First-principles data

| Compound | Case | Functional | Remark | Quadrupole coupling C_Q of ¹⁷O [MHz] | Field-gradient asymmetry η |
|---|---|---|---|---|---|
| amorphous Ga2O3 | O atom (bonded to 3 Ga; 2.75 Å from the defect) at an O vacancy holding one H (charge +1; as H on metal; the missing O was bonded to 3 Ga; nearest metals Ga at 1.8 Å, Ga at 1.8 Å, Ga at 2.6 Å, Ga at 3.1 Å and Ga at 3.4 Å) | DFT-r2SCAN | such values missed their lab check; a learned potential made the glass | 6.49 | 0.54 |